DFT results

Compound & Symmetry & Theory & Result \\
\hline
orthorhombic Li$_{2}$Te$_{2}$O$_{5}$ & - & HSE06 & theoretical direct band gap 4.23 eV; theoretical band gap with SOC 4.19 eV; theoretical SOC-corrected minimum direct gap 4.21 eV \\
Hf3Cu2Al4 & C2/m & r2SCAN & CIELAB lightness 74; colour parameter a* 2; colour coordinate b* 3; CIELAB chroma 4 \\
C$_{16}$H$_{14}$CdN$_{6}$S$_{4}$ & No. 2 & r2SCAN+rVV10 & elastic shear modulus 5.5 GPa; modulus of elasticity 14.9 GPa; Poisson ratio 0.35; ρ 1.75 g/cm³; K 15.1 GPa; A$_{U}$ 4.5 \\
LaBi$_{2}$O$_{4}$I & No. 123 & r2SCAN & abs(C$_{Q}$) for Bi 161 MHz; Bi NQR frequency ν$_{NQR}$ (highest line) 26.8 MHz; V$_{zz}$(O) 7.92 ×10²¹ V/m²; EFG asymmetry (O) 0.78; abs(C$_{Q}$) for O 4.90 MHz; O NQR frequency ν$_{NQR}$ (highest line) 1.34 MHz \\